1. cubic Ba2 Mo1 O6 Zn1 in Fm-3m: HSE06 hybrid DFT atomic volume 13.3 Å³/atom
2. tetragonal Al5 Cu8 Re2 in I4/mmm: r²SCAN+rVV10 transport spin polarization (negative if minority spins dominate) 0.0 %, RMS Fermi velocity v<sub>F</sub>,rms 7.58 10⁵ m/s, minimum plasma frequency over all directions 1.95 eV, ρ<sub>0λ</sub> 13.2 10⁻¹⁶ Ω m², product of bulk resistivity and mean free path along the most favourable axis 9.3 10⁻¹⁶ Ω m², ρλ along the worst axis 81.9 10⁻¹⁶ Ω m²
3. Ra3Pd2PtHg3 in P-62m: anisotropic Eliashberg theory in PBEsol critical temperature within the anisotropic Migdal–Eliashberg formalism 0.0 K
4. tetragonal Be2 Hf1 Os1 in P4/mmm: r2SCAN meta-GGA magnetization M 0.00 μB per atom
5. InGaTe2 in I4/mcm: HSE06+D3 atomic volume 27.6 Å³/atom
6. orthorhombic Cl1 Sr1 Te2 in Cmcm: r²SCAN+rVV10 atomic volume 30.2 Å³/atom
7. monoclinic Br2 Li3 N3 in C2: r2SCAN meta-GGA ρ<sub>calc</sub> 2.44 g cm⁻³
8. tetragonal Pt1 Sr3 in I4/mcm, wavelength: 633, thickness: 10: DFT (PBE) chroma 9, solar-weighted absorptance of a planar surface 48 %, VLT of a 10 nm film 43 %, hyperbolic window width ΔE 0.00 eV